DFT results

r²SCAN+rVV10 gives non-crystalline In-Mg-Zn-O (cation ratio In:Mg:Zn = 61:20:19) (remark: a learned potential made the glass) a harmonic specific heat at 500 K of 0.484 J/(g K) and a harmonic specific heat at 600 K of 0.498 J/(g K).